First-principles data

Compound; Symmetry; System; Functional; Remark; Result
CaPd2Sn; Pmmn; -; r²SCAN; -; mean atomic volume 21.3 Å³ per atom
Hf3Ti2Pt3; P63/mcm; neutral Pt vacancy, 32-atom cell, from the pure elements; OFR2; doubtful: it includes the strain energy of another functional's geometry; formation energy E_f 4.64 eV
ZrVTe4; -; neutral Te vacancy (next to 1 V and 2 Zr) in a sheet, 36-atom cell; r²SCAN; -; "height difference Δz between the highest and lowest atoms 3.834 angstrom; average displacement of first-nearest-neighbor atoms away from the defect site 0.419 angstrom; maximum host-atom displacement Δr_max 0.555 angstrom"
FePdAl2; P4/mmm; Zn substituting for Al, 1 in 16; MS-B86bl; doubtful: the average over energy may be far from the value at the Fermi level itself, and can even change the other way; density of states within about 0.4 eV of the Fermi energy 0.341 states/eV per atom
Sc2NO; C2/c; -; r2SCAN+D3(BJ); -; mean atomic volume 11.0 Å³ per atom
SrMg2AuGa; I4mm; (100) facet, t_film = 6.6 Å; PBEsol; -; vacuum work function 3.32 eV
V4GeSe8; F-43m; Ga-on-Ge substitution, 1 of 4 replaced; PBEsol; doubtful; net spin magnetization integrated over the cell 17.07 μB
Fe3O4; Fd-3m; Zr-on-Fe substitution (4-fold site), 16.7% Zr doping; LDA; -; "density of states within about 0.4 eV of the Fermi energy 0.561 states/eV per atom; degree of spin polarisation around EF -89.24 %; net spin magnetization integrated over the cell 22 μB; largest single-site spin moment (m_max) 3.950 μB"
Ti6Al2C; Fm-3m; -; r²SCAN; -; net magnetic moment μ 0.25 Bohr magnetons per atom
KInCl3; R3; -; SevenNet-l3i5 (machine-learned potential); -; "C44 6.56 GPa; polycrystalline Poisson's ratio ν (Hill average) 0.357"
PdCu4Sb; F-43m; neutral N interstitial defect, 24-atom cell, μi = μi(pure element); r2SCAN+SOC; -; formation energy E_f 1.89 eV
TiHf2NbC4; R3m; (11-20) facet, t_film = 8.0 Å; PET-OMAD-S (machine-learned potential); -; surface energy per unit area 3.63 J m-2